Computed values

Compound & System & Functional & Remark & Result \\
\hline
ZrSi2-type LuGe2 & (101) surface orientation, in-plane transport direction orthogonal to [10-1], no grain boundaries, purely diffuse surface scattering & r2SCAN + a Boltzmann size-effect model & not checked against measurements; its bulk resistivity comes from a calculation that missed its lab check & resistivity of a 5 nm wide square wire at 295 K 100 μΩ·cm; resistivity of a 10 nm wide square wire at 295 K 72.2 μΩ·cm; resistivity of a 20 nm wide square wire at 295 K 58.5 μΩ·cm \\
freestanding monolayer h-BN with OH at the N site & - & HSE06 & such sites, shapes and spins missed their lab check & total spin moment, charge state +2 0.0 Bohr magnetons; total spin moment, charge state +1 1 Bohr magnetons; total spin moment, charge state 0 0.0 Bohr magnetons \\
adsorbate-free Ru (0001) facet & Cl atom (bonded to 3 Ru of the surface) of reacted Si(nPr)Cl3 (split into C3H7Cl2Si (on Ru) and Cl (on Ru)), at a coverage of 0.99/nm² & r2SCAN ΔSCF on r2SCAN+rVV10 geometries & its lab check passed, but had no case like this; other products may be lower & Cl 2p3/2 core-level binding energy relative to E_F (calibrated against one experimental peak) 198.89 eV \\
vacant O site in amorphous In–Zn oxide (In:Zn = 2:1) & - & DD-PBE0 & a learned potential made the glass; not checked against measurements; only 7 of 32 sites gave a value; in r2SCAN it would probably ionise first at most sites; a larger cell would probably lower r2SCAN's barrier at most sites & SD over sites of the lowest one-hop vacancy diffusion barrier, charge state 0 0.57 eV \\